DFT results

Formula & Symmetry & Method & Remark & Heat of formation [eV per atom] & observed \\
\hline
GeSiTaTi & Pmmn & PW91 & doubtful: it includes the strain energy of another functional's geometry & -0.33 & - \\
As₅Ga₄In & Imm2 & DFT-PBE & - & -0.32 & - \\
CaF₂HfO₂ & R3m & DFT-PBE & - & -3.57 & - \\
chalcopyrite AGS & - & revPBE & doubtful: it includes the strain energy of another functional's geometry & -0.44 & formation enthalpy = -302.8 kJ/mol, or -0.7846 eV/atom (298 K, EMF) \\
As₅Nb₃PTa₃ & Cm & DFT-r2SCAN & - & -0.77 & - \\
Mo₂S₅Se₃W₂ & Cm & r²SCAN+D3(BJ) & - & -0.89 & - \\
AlGaIn₂Sb₄ & I4̄ & DFT-r2SCAN & doubtful: it includes the strain energy of another functional's geometry & -0.25 & - \\
Sn2Ge2S5Se3 & Cm & PBE+D3 & doubtful: it includes the strain energy of another functional's geometry & -0.31 & - \\
C₂GeO₆ & C222 & MACE-MPA-0+D3(BJ) (machine-learned potential) & - & -1.10 & - \\
tantalum monoarsenide & I4₁md & TPSS & doubtful: it includes the strain energy of another functional's geometry & -0.55 & - \\
silver indium disulfide & Ama2 & DFT-PBE & doubtful: it includes the strain energy of another functional's geometry & -0.39 & - \\
Al4In2P3As3 & Cm & DFT-r2SCAN & - & -0.56 & - \\